Simulation summary

Q: What does r2SCAN+rVV10 give for Mg-substituted polar orthorhombic HfO2 with Mg on 9.38% of cation sites and 4.69% of the O sites vacant to compensate it (stress-free, one quasi-random Hf29Mg3O61 cell, single domain, axis 1 the long one and 3 along the polarization as counted from fluorite) (remark: not checked against measurements; uncertain, as one strain is very soft)?
A: The piezoelectric coefficient d31 is 2.3 pm/V, the piezoelectric coefficient d32 is -2.5 pm/V, the piezoelectric coefficient d15 is 3.6 pm/V and the piezoelectric coefficient d24 is 14.8 pm/V.

Task: estimate the r2SCAN-D4//ωB97X-D3(BJ) result for dissociative electron ionisation of an isolated SiH(OH) molecule into SiH⁺, neutral OH and 2 outgoing electrons (remark: not checked against measurements).
Answer: thermochemical reaction threshold ΔE(0 K) 13.18 eV

Q: What does PBEsol at r2SCAN's lattice give for a defect pair of a substitutional Pt dopant and H at an interstitial site in c-silicon (charge -1, C1 but nearly Cs symmetry, local vibrational mode: the highest of 3, mainly a stretch of Pt-H) (remark: the ground state's spin is unsure)?
A: The ω_harm (64-site cell, 1 k-point) is 1870 cm-1.

Task: estimate the DFT-r2SCAN result for a Ga atom (bonded to 4 O; 3.44 Å from the defect) at an O vacancy holding one H (charge -1; as H on metal; the missing O was bonded to 2 In and 1 Ga; nearest metals In at 1.4 Å, In at 1.9 Å, Ga at 2.2 Å, In at 3.4 Å and In at 3.4 Å) in amorphous In-Ga-O with In:Ga = 2:1 (remark: such values missed their lab check; a learned potential made the glass; metals trap two of the electrons, and in HSE06 such forms are almost never as stable as charge +1).
Answer: NQCC C_Q for Ga-71 -13.9 MHz and ηQ 0.65

Task: estimate the DFT-HSE06 result for Se-site Te in free-standing 1T-HfSe2 single layer.
Answer: stable charge state at midgap Fermi level 0.00 e and sole stable charge state 0.00 e

Q: What does r2SCAN ΔSCF on r2SCAN+rVV10 geometries give for a C atom (in C4H12NSi; bonded to 2 H, N and C; one of 2 alike) of reacted SiH2(NEt2)2 (split into C4H12NSi (on O) and C4H10N (on Si)) on dried amorphous SiO2, with strained, exposed Si and 1.4 free OH per nm² (coverage 0.69 per nm²) (remark: its lab check passed, but had no case like this; one small patch, and a learned potential made the glass; the surface is metastable, as it has a lower form; other products may be lower)?
A: The C 1s binding energy (referenced to the vacuum level of the adsorbate-free surface, calibrated to one measured line) is 291.39 eV.

Task: estimate the a collision-limit estimate on ωB97M-V//PBE0-D3(BJ) result for the gas-phase reaction SeH(OH) → SeH + OH (remark: not checked against measurements).
Answer: log10 of the upper-bound first-order rate constant (s⁻¹) in the high-pressure limit at 200 °C -11.4, log10 of the upper-bound first-order rate constant (s⁻¹) in the high-pressure limit at 300 °C -6.5 and log10 of the upper-bound first-order rate constant (s⁻¹) in the high-pressure limit at 400 °C -3.1

Q: What does ωB97M-V//PBE0-D3(BJ) give for the gas-phase reaction TiCl3(NHEt) → TiHCl3 + HN=CHMe (remark: not checked against measurements; the saddle lies below the separated products)?
A: The enthalpy of activation, ΔH‡, at T = 298 K for one step is 180.0 kJ mol⁻¹, the one-step Gibbs energy of the transition state relative to the reactants at 298 K and 1 bar is 184 kJ mol⁻¹, the one-step Gibbs energy of the transition state relative to the reactants at 500 K and 1 bar is 186 kJ mol⁻¹ and the one-step Gibbs energy of the transition state relative to the reactants at 700 K and 1 bar is 188 kJ mol⁻¹.

Q: What does RPBE//r2SCAN+rVV10 give for the reaction OH(surface) + HF(g) → F(surface) + H2O(g) on hydroxylated monoclinic HfO2(-111) with terminal and bridging OH coverages of 2.3 and 2.3 per nm², in which 0.8 OH per nm² have been replaced by F (1.31 nm² cell) (remark: not checked against measurements)?
A: The cumulative average reaction energy up to this coverage, starting from zero is -0.65 eV.

Q: What does PBE0-D3(BJ) give for the gas-phase reaction VCl3(hmds) → VCl3 + hmds (hmds: bis(trimethylsilyl)amido) (remark: not checked against measurements)?
A: The bond dissociation enthalpy (BDE) at 298 K is 304.6 kJ mol⁻¹ and the entropy change of the reaction at 298 K and 1 bar is 217 J/(mol K).

Q: What does PBE0-D3(BJ)//ωB97X-D3(BJ) give for the gas-phase dissociative ionization e⁻ + MgEtCl → MgCl⁺ + C2H5 + 2 e⁻ (remark: not checked against measurements)?
A: The thermochemical reaction threshold ΔE(0 K) is 10.07 eV.

Task: estimate the DFT-PBEsol result for TiSi2 (Strukturbericht C54), (113) twin boundary, P on Si site (one solute atom per 0.72 nm², with a the shortest axis and c the longest) (remark: not checked against measurements; the fracture surfaces are metastable).
Answer: solute-induced change in the work of separation per solute atom in the Rice-Wang model, lowest-energy site on either fracture surface (negative = embrittling) -0.54 eV